First-principles data

compound	symmetry	case	functional	remark	isotropic ⁹¹Zr hyperfine coupling a [MHz]
monoclinic ZrO2	P21/c	C on O's site next to Hf on Zr's site, charge +1, spin 1/2, on the O site with 3 Zr at a mean 2.09 Å, about C1 symmetry, nucleus: Zr with 7 O at 2.04 to 2.29 Å, 3.15 Å from the atom with the most spin	r2SCAN on HSE06 geometries	the isotropic part is numerically unsure by about 3 MHz; the isotropic part lacks core polarization; in a test radical the isotropic part was over 25% off the all-electron value	-15.4